First-principles data

orthorhombic HfMnGe$_2$ (space group Pbam)
functional: r²SCAN
shear modulus: 82 GPa
tensile modulus: 198 GPa

orthorhombic Sc$_3$AlC$_4$ (space group Immm)
functional: r²SCAN
bulk modulus B$_0$: 172 GPa

SmCo4B (space group P6/mmm)
functional: r²SCAN
shear modulus: 75 GPa
tensile modulus: 194 GPa

monoclinic Y$_2$Ta$_3$Si$_4$ (space group P2$_1$/c), (110) surface, slab: large
functional: RPBE
DFT (RPBE) adsorption energy for O*: -2.501 eV

rhombohedral La$_3$NdHf$_4$O$_{14}$ (space group R-3m)
functional: r²SCAN
formation energy per atom: -3.83 eV per atom

monoclinic LuY$_7$Ta$_{24}$N$_{48}$ (space group Cm)
functional: r2SCANh
formation energy per atom: -1.39 eV per atom

tetragonal CaMgSb (space group I4/mmm)
functional: r2SCAN+rVV10, for its lowest face
surface energy: 0.58 J/m^2
workfunction ϕ: 2.56 eV

rhombohedral Mg$_3$Ir$_2$O$_9$ (space group R-3c)
functional: r²SCAN
magnetic moment per atom: 0.00 μB/atom

orthorhombic ScPdP (space group Pnma), (210) surface
functional: r²SCAN
surface energy σ: 1.14 J/m^2

AgAl3As2Te2 (space group P-4m2)
functional: r2SCAN+rVV10
lightest principal electron mass: 0.28 mₑ
heaviest principal electron mass: 11.03 mₑ
interband spacing to the next-higher band at the electron band edge: 0.47 eV
smallest splitting between the lowest and next conduction bands near the conduction band minimum: 0.19 eV
splitting between the spin-up and spin-down conduction band minima: 0.00 eV
lowest hole effective mass in any crystal direction: 0.48 mₑ

MnP-type MoAs (space group Pnma)
functional: GGA-PBEsol
magnetic moment per atom: 0.00 μB/atom

orthorhombic CuInTeS (space group I2$_1$2$_1$2$_1$)
functional: r²SCAN
ρ: 5.50 g/cm³
formation energy ΔE$_{cp}$ relative to the most competing phases: 49 meV atom⁻¹
cohesive energy (E$_{coh}$): 3.33 eV per atom